Calculated properties

## tetragonal Fe<sub>2</sub>Ge (I4/mmm), (001) facet, 11.6 Å thick film
HISS results
work function: 3.84 eV

## monoclinic AgBi<sub>2</sub>S<sub>3</sub>F (P2<sub>1</sub>/m)
DFT (r2SCAN) results
remark: doubtful
orientationally averaged effective hole mass (harmonic average): 0.681 m0

## Fr2MgF4 (I4/mmm), (100) surface, 6.3 Å film
hybrid DFT (HSE06) results
computed VBM–CBM gap: 5.28 eV

## Y2Pt4Ga3Si (C222)
WC results
near-Fermi-level density of states (DOS, window half-width ≈ 0.4 eV): 0.447 states/eV per atom